DFT results

## H2 adsorbed on the O-precovered (14.5 nm⁻²), Si-terminated (112) surface of tetragonal MoSi2, slab cell with a surface area of 1.24 nm²
rev-vdW-DF2 results
remark: the surface itself rearranges; the layer has a lower arrangement that the search missed; may include a further rebuilding of the surface
d(H–H) in the adsorbate: 0.75 angstrom

## adsorbed H2 on the Al-terminated γ-TiAl(110) surface
rev-vdW-DF2 results
d(H–H) in the adsorbate: 0.75 angstrom

## H2* on O-precovered Rh(111), 7.9 O nm⁻², slab cell with a surface area of 1.01 nm²
rev-vdW-DF2 results
d(H–H) in the adsorbate: 0.75 angstrom